{"compound": "monoclinic Y3PTe2", "space_group": "C2/m, monoclinic", "method": "r2SCAN+rVV10", "stiffness matrix element C44 [GPa]": 58.5, "stiffness matrix element C55 [GPa]": 58.8, "stiffness matrix element C66 [GPa]": 46.5, "stiffness matrix element C15 [GPa]": -21.5, "stiffness matrix element C25 [GPa]": 22.3, "stiffness matrix element C35 [GPa]": 0.7}
{"compound": "antifluorite potassium hexachlororhenate", "space_group": "Fm-3m, cubic", "method": "r2SCAN+rVV10 shifted to the HSE06 gap", "long-wavelength refractive index": 1.86, "optical dielectric constant": 3.46, "refractive index n (λ = 589 nm)": 1.92, "Abbe no.": 17, "direct absorption onset at α = 1 μm⁻¹ [eV]": 3.23, "theoretical absorption onset relative to the band gap [eV]": 0.51}
{"compound": "Ca3Ni4Ga2", "space_group": "C2/m", "method": "r2SCAN", "ε″ (interband, 3 eV)": 8.6, "ε″ (interband, 5 eV)": 3.7}
{"compound": "rhombohedral Li2Ni3SbO8", "space_group": "R-3, rhombohedral", "method": "r2SCAN+U", "saturation magnetization [T]": 0.25}
{"compound": "orthorhombic Ti4FeN2", "space_group": "Cmcm, orthorhombic", "system": "recoil-free γ-ray resonance absorption by iron-57", "method": "r2SCAN", "δ_IS (Fe, rel. to α-Fe) [mm/s]": -0.52, "quadrupolar splitting for Fe [mm/s]": 0.98, "principal EFG component V_zz at the Fe site [×10²¹ V/m²]": 5.15, "electric field gradient asymmetry η at the iron nucleus": 0.95}
{"compound": "monoclinic K3Tm2BiTe6", "space_group": "C2/m, monoclinic", "method": "r2SCAN+rVV10", "m*_h,a [m_0]": 1.3, "hole effective mass along [010] [m_0]": 1.3, "out-of-plane hole effective mass (⊥ ab) [m_0]": 4.6}
{"compound": "monoclinic Zr2Ru3Si4", "space_group": "C2/c, monoclinic", "method": "r2SCAN", "average Bader volume of Zr [Å3]": 13.5, "average Bader volume of Ru [Å3]": 17.8, "average Bader volume of Si [Å3]": 13.3}
{"compound": "monoclinic KPb2IO6", "space_group": "P21/c, monoclinic", "method": "r2SCAN + SOC", "r²SCAN bandgap including SOC [eV]": 3.29}
{"compound": "monoclinic Eu6Mg7H26", "space_group": "C2/m, monoclinic", "method": "r2SCAN", "formation energy from the elements [eV atom⁻¹]": -0.5}
{"compound": "tetragonal Ca4PdAu", "space_group": "P4/mmm, tetragonal", "method": "r2SCAN", "real part of the dielectric function at 633 nm": -14, "absorptive part ε_2 of the complex permittivity for 633 nm light": 14}
{"compound": "Ca7Cu3", "space_group": "P63mc", "method": "r2SCAN", "⟨q_Bader⟩(Ca) [e]": 1.06, "⟨q_Bader⟩(Cu) [e]": -2.43}
{"compound": "orthorhombic Sr2Pt3Al5", "space_group": "Ibam, orthorhombic", "method": "r2SCAN", "ε″ (interband, 3 eV)": 8.3, "ε″ (interband, 5 eV)": 7.8}
{"compound": "monoclinic C4H6K2MoO11", "space_group": "P21, monoclinic", "method": "HSE06", "theoretical band gap [eV]": 4.5}
{"compound": "tetragonal TaPt4Be3", "space_group": "P4/mmm, tetragonal", "method": "r2SCAN", "volume-normalized absorption cross section of a small nanosphere in water (400–700 nm) [μm²/μm³]": 15, "volume-normalized absorption cross section of a small nanosphere in water (700–1350 nm) [μm²/μm³]": 4.9}
{"compound": "LaCu3Zn2", "space_group": "Cmmm", "method": "r2SCAN", "average Bader volume of La [Å3]": 21.7, "average Bader volume of Cu [Å3]": 15.1, "average Bader volume of Zn [Å3]": 15.9}
{"compound": "Ca6In2O", "space_group": "Fm-3m", "method": "r2SCAN", "remark": "metallic, and in good metals electrons carry most of the heat", "K/G": 2.85, "longitudinal wave speed c_L [km/s]": 4.06, "shear wave velocity [km/s]": 1.98, "average acoustic velocity [km/s]": 2.23, "Debye temperature (Θ_D) [K]": 220, "κ_min [W/(m K)]": 0.49}
{"compound": "TaPdAu4", "space_group": "C2/m", "method": "r2SCAN", "principal EFG component V_zz at the Ta site [×10²¹ V/m²]": -8.45, "electric field gradient asymmetry η at the tantalum nucleus": 0.95, "Ta quadrupolar coupling constant C_Q (absolute value) [MHz]": 647, "position of the highest-frequency peak in the tantalum NQR spectrum [MHz]": 125, "principal EFG component V_zz at the Pd site [×10²¹ V/m²]": 5.67, "electric field gradient asymmetry η at the palladium nucleus": 0.73}
{"compound": "triclinic Zr3V4Fe2", "space_group": "P-1, triclinic", "method": "r2SCAN", "stiffness matrix element C44 [GPa]": 49.3, "stiffness matrix element C55 [GPa]": 45.9, "stiffness matrix element C66 [GPa]": 36.3, "stiffness matrix element C14 [GPa]": -6.2, "stiffness matrix element C15 [GPa]": 10.6, "stiffness matrix element C16 [GPa]": -12.3}
{"compound": "tetragonal ThTa4O12", "space_group": "I4/mmm, tetragonal", "method": "r2SCAN shifted to the HSE06 gap", "index of refraction at 589 nm for light polarized perpendicular to the c-axis": 2.12, "n (E ∥ c, λ = 589 nm)": 2.28}
{"compound": "orthorhombic RhPt3Sn", "space_group": "Cmcm, orthorhombic", "method": "r2SCAN", "density of states at the Fermi level with spin-orbit coupling [per eV per atom]": 0.82}
{"compound": "Ca3CuGa3Sn2", "space_group": "P-62m", "method": "r2SCAN", "copper 3d occupation number per atom": 9.7, "Cu 3d-band center vs. E_F (occupied states) [eV]": -3.15, "gallium 4s occupation number per atom": 1.3, "Ga 4s-band center vs. E_F (occupied states) [eV]": -6.08, "gallium 4p occupation number per atom": 2.5, "Ga 4p-band center vs. E_F (occupied states) [eV]": -2.90}
{"compound": "Li4IrO5", "space_group": "I4/m", "method": "r2SCAN shifted to the HSE06 gap", "long-wavelength refractive index": 2.76, "optical dielectric constant": 7.63, "refractive index n (λ = 589 nm)": 3.89, "birefringence in the long-wavelength limit": 0.151, "double refraction for 589 nm light": 0.188, "direct absorption onset at α = 1 μm⁻¹ [eV]": 1.89}
{"compound": "monoclinic Sn4SbAsTe2", "space_group": "P2/m, monoclinic", "system": "recoil-free γ-ray resonance absorption by tin-119", "method": "r2SCAN+rVV10", "average isomer shift relative to CaSnO3 or SnO2 [mm/s]": 2.91}
{"compound": "orthorhombic Rh5GaSn2", "space_group": "Pbam, orthorhombic", "method": "r2SCAN", "minimum Rh–Ga interatomic distance [Å]": 2.53, "minimum Rh–Sn interatomic distance [Å]": 2.64}